Formula	Space group	Functional	Result
BeCdSe2	I-42d	DFT-HSE06	calculated lowest direct bandgap 2.81 eV
O9Sc4Sr3	R3	DFT-HSE06	calculated lowest direct bandgap 5.17 eV; bandgap calculated with spin–orbit coupling (SOC) 5.13 eV; calculated density 4.46 g/cm³; energy relative to the most stable decomposition products 37 meV atom⁻¹
Pb7SeBr12	R-3	DFT-HSE06	calculated lowest direct bandgap 2.79 eV; bandgap calculated with spin–orbit coupling (SOC) 2.17 eV
Gd2H4S	R-3m	DFT-HSE06	calculated lowest direct bandgap 2.20 eV